Calculated properties

## Mn2BiScO6 [R3, No. 146]
PBEsol results
cell volume per atom: 11.4 A^3/atom